DFT results

## Co2MnSi in Pm-3m
PBE results
calculated density: 7.43 g/cm³
energy relative to competing phases: 84 meV atom⁻¹
E_coh: 4.97 eV atom⁻¹
D(EF): 0.28 per eV per atom

## manganese iron arsenide MnFe2As in Cmcm
r2SCAN results
calculated density: 7.12 g/cm³
E_coh: 4.05 eV atom⁻¹
D(EF): 0.323 per eV per atom

## LiPt3Al5Sn in P3m1
r2SCAN results
ΔEf: -0.84 eV atom⁻¹

## magnesium hydroxyfluoride (Mg(OH)F) in P2_1/m
vdW-DF3-opt2 results
ΔEf: -2.55 eV atom⁻¹

## cerium scandium germanide CeScGe in I4/mmm
r2SCAN results
ΔEf: -0.78 eV atom⁻¹

## TlPdF3 in Pm-3m
HSE06 results
theoretical minimum vertical gap between the valence and conduction bands: 3.57 eV
calculated density: 7.49 g/cm³
expt.: density 7.67 g/cm³ (perovskite, X-ray)

## palladium tin fluoride PdSnF6 in R-3
PBE results
volume: 15.5 Å³ per atom

## pentalithium gallate (Li5GaO4) in P-4m2
r2SCAN results
theoretical band gap: 4.77 eV

## lithium cobalt ruthenium oxide Li3Co2RuO6 in C2/m
r2SCAN results
calculated density: 5.47 g/cm³
energy relative to competing phases: 62 meV atom⁻¹
E_coh: 4.74 eV atom⁻¹

## lead titanium oxide Pb3TiO5 in P1
HSE06 results
theoretical minimum vertical gap between the valence and conduction bands: 3.55 eV

## calcium osmium oxide CaOs2O6 in P-31m
r2SCAN results
volume: 13.0 Å³ per atom

## Ir-Zn-Sn compound Ir2Zn3Sn in Cmcm
r2SCAN results
G: 53 GPa
Young's modulus of elasticity: 134 GPa